Crystal; Space group; System; Method; Result
tetragonal KNbO3; -; uniaxially strained by -4.5% along [001]; PET-MAD-S 1.6 (machine-learned potential); "strain energy Es 11.41 meV atom⁻¹; uniaxial stress (tension positive) -3.674 GPa"
rhombohedral Al2NP; R3m; under biaxial strain of -4.5% in the (0001) plane, other dimensions fixed; N12; "strain energy Es 48.43 meV atom⁻¹; average of the two in-plane principal stresses (tension taken as positive) -12.63 GPa"
As2Se3; R-3m; +1.2% biaxial strain in the (0001) plane; rev-vdW-DF2; "strain energy Es 2.171 meV atom⁻¹; average of the two in-plane principal stresses (tension taken as positive) 1.274 GPa"
hexagonal ordered W0.5Mo0.5S2; P-6m2; under biaxial strain of +3% in the (0001) plane; vdW-DF3-opt2; "strain energy Es 26.21 meV atom⁻¹; average of the two in-plane principal stresses (tension taken as positive) 7.708 GPa"
Li10N3Br; P-6m2; +1% biaxial strain in the (0001) plane; MACE-MPA-0+D3(BJ) (machine-learned potential); "strain energy Es 0.900 meV atom⁻¹; average of the two in-plane principal stresses (tension taken as positive) 1.145 GPa"
Mo; -; under biaxial strain of +1.6% in the (110) plane; MEAM (force field); "strain energy Es 11.21 meV atom⁻¹; average of the two in-plane principal stresses (tension taken as positive) 7.080 GPa"
TaIrSi; F-43m; -0.75% biaxial strain in the (001) plane; WC; "strain energy Es 1.830 meV atom⁻¹; average of the two in-plane principal stresses (tension taken as positive) -2.085 GPa"
orthorhombic BaZnO2; Cmcm; under biaxial strain of -1.5% in the (001) plane; PET-OMAD-S (machine-learned potential); "strain energy Es 4.961 meV atom⁻¹; average of the two in-plane principal stresses (tension taken as positive) -3.544 GPa"
monoclinic Sr2AuBiO6; C2/m; under biaxial strain of +1.6% in the (010) plane; PBEsol; "strain energy Es 3.389 meV atom⁻¹; average of the two in-plane principal stresses (tension taken as positive) 2.241 GPa"
hexagonal Mn5Fe; P-62m; +1.12% [11-20]/[1-100] shear strain; PET-OMat-S (machine-learned potential); "strain energy Es 0.458 meV atom⁻¹; shearing stress 1.180 GPa"
trigonal HfSSe; P3m1; under biaxial strain of -4.5% in the (0001) plane; r²SCAN+D3(BJ); "strain energy Es 55.03 meV atom⁻¹; average of the two in-plane principal stresses (tension taken as positive) -8.836 GPa"
C; R-3m; +3.6% uniaxial strain along [0001]; SCAN+rVV10; "strain energy Es 1.063 meV atom⁻¹; uniaxial stress (tension positive) 1.192 GPa"